Simulation summary

DFT (r2SCAN) gives NiGeSb in Pbca a bulk elastic modulus of 108 GPa.
r2SCAN+rVV10 gives monoclinic Ta2NiSe7 in #12 a D_calc of 7.48 g/cc, an energy above the lowest-energy combination of other phases of 10 meV atom⁻¹, an E_coh per atom of 4.75 eV/atom and a total density of states (TDOS) at EF of 0.12 per eV per atom.